DFT results

DFT (r2SCAN) predicts that antiperovskite AlCSm3 has a density of states within about 0.4 eV of the Fermi level of 1.967 states/eV per atom, a spin polarisation near the Fermi level of 50.66 % and a largest spin moment on one atom of 5.312 μB.
DFT-LDA predicts that a neutral strontium monovacancy (next to 4 H and 5 O) in AlHO3Sr2 in No. 107 (35-atom cell) (remark: doubtful: the moment doesn't fit the electron count, so bands are partly filled on this k-mesh) has a net spin moment of the cell of 0.846 μB and a largest spin moment on one atom of 0.081 μB.
MACE-MPA-0 (machine-learned potential) predicts that a neutral magnesium-on-silver antisite in AgMgSrZn in No. 160 (32-atom cell, from the pure elements) has a formation energy of 0.69 eV.
hybrid DFT (HSE06) predicts that the (101) face of GaInTe2 in No. 140 (5.2 Å film) has a computed band gap of 0.78 eV.
DFT (PBEsol) predicts that Ge substituting for Al in Ca3Al3Si2TaO14 in P321 (1 in 9) (remark: doubtful: the cell isn't fully relaxed) has a net spin moment of the cell of 1 μB and a largest spin moment on one atom of 0.178 μB.
hybrid DFT (HSE06) gives the (100) face of MnPt7Si2 in No. 139 (7.9 Å film) (remark: not the ground state) a density of states within about 0.2 eV of the Fermi level of 0.391 states/eV per atom, a spin polarisation near the Fermi level of -8.81 % and a largest spin moment on one atom of 4.528 μB.
vdW-DF-C09 predicts that the (110) face of AlRu2Ta3 in No. 123 (4.2 Å film) has a work function of 4.01 eV.
DFT (PBEsol) predicts that SSc2Se in No. 160 has a bulk modulus of 101 GPa.
DFT (PBEsol) gives the (010) face of C6Hf3Nb2Ta in No. 12 (9.6 Å film) a density of states within about 0.2 eV of the Fermi level of 0.349 states/eV per atom.
HLE16 predicts that the (010) surface of Cu2O3 in Fdd2 (14.9 Å film) has an electron affinity of 8.49 eV.
DFT (PBEsol) gives a neutral boron monovacancy in BO3Tl3 in No. 176 (28-atom cell, from the pure elements) a formation energy of 8.18 eV.
SG4 gives the (001) face of Mo2Nb3W in No. 74 (20.3 Å film) (remark: doubtful: it includes the strain energy of another functional's geometry) a surface energy of 3.03 J/m2.